Calculated properties

SnGaCu6 [P-6m2], Zn_Ga center, site fraction 1/6 by r2SCAN => substitution energy 0.1 eV
Ni3TeP3Cl3 [R3], atomically thin sheet, thickness of 2 layers by LDA (remark: doubtful) => work function 4.3 eV
ordered CoI1.5Cl0.5, atomically thin sheet by optB86b-vdW (remark: doubtful) => work function 5.7 eV
(010) MgSi surface [P-1], 17.3 Å thin film by r2SCAN => surface formation energy 0.8 J/m²
HfO2 [Pca21], neutral O vacancy (4-fold site), 24-atom cell, Hf-rich by LDA (remark: doubtful: it includes the strain energy of another functional's geometry) => formation energy E_f 1.1 eV
Mg2PbIBr5 [Pm] by TPSS (remark: doubtful) => effective mass of electrons 1.37 m0
(100) GaInAsSb surface [Pmm2], 10.9 Å thin film by PET-MAD-S 1.6 (machine-learned potential) => surface formation energy 0.5 J/m²
CoZn [P6/mmm] by revPBE => magnetic moment per atom 0.6 Bohr magnetons per atom
MnP-type NiSi [Pnma], Sb_Si center, site fraction 1/16 by PBEsol => substitution energy 1.6 eV
(001) MgC2 surface [I4/mmm], 16.9 Å thin film by PBEsol => theoretical electronic band gap 1.7 eV
PdAu2Cu5 [P4/mmm], Ag substituting for Au (next to 8 Cu and 4 Pd), 1 in 8 by PBE => density of states within about 0.4 eV of the Fermi energy 0.292 states/eV per atom
(100) ordered Ga0.2Al0.8P surface [I-4], 13.0 Å thin film by MS2 (remark: doubtful: it includes the strain energy of another functional's geometry) => surface formation energy 1.7 J/m²
ordered AlSe0.75S0.25 [P3m1], Cd_Al center (site 2 of 4), site fraction 1/16 by r2SCAN+D3(BJ)-ATM => theoretical largest spacing between adjacent energy levels near the Fermi level 1.214 eV, theoretical highest occupied to lowest unoccupied eigenvalue gap 0.000 eV
Sn2PbBaS4 [C2/m] by PET-OMat-S (machine-learned potential) => bulk elastic modulus 37 GPa
ZnGaInO4 [R3m], V_Zn^{0} center, 28-atom simulation cell by PBEsol => mean outward NN displacement Δr around the defect 0.154 Å, maximum atomic displacement in the host lattice 0.181 Å
Ga5InTe5Se [Cm], atomically thin sheet, thickness of 2 layers by MACE-MPA-0+D3(BJ) (machine-learned potential) => cleavage energy Ecl 0.3 J/m²